{"compound": "SiOCH, modeled as methylated amorphous SiO2 with 2.8 Si-CH3 and 1.4 OH per nm²", "system": "reaction O-H* + SiH2(NEt2)2 → O-SiH(NEt2)2* + H2 (SiH2(NEt2)2 = bis(diethylamino)silane), 1.45 nm² supercell, gas pressure 10 Pa", "method": "transition-state theory on rev-vdW-DF2//r2SCAN+rVV10", "remark": "this method missed its lab check on sticking probabilities; one patch of a glass that a learned potential made; the slab may have a lower form; with estimated vibrations", "log10 of the net rate per site in s⁻¹ at 150 °C, for this reaction in the absence of competing ones": -10.9, "log10 of the net rate per site in s⁻¹ at 250 °C, for this reaction in the absence of competing ones": -9.5, "log10 of the net rate per site in s⁻¹ at 350 °C, for this reaction in the absence of competing ones": -8.5, "log10 of the net rate per site in s⁻¹ at 450 °C, for this reaction in the absence of competing ones": -7.8}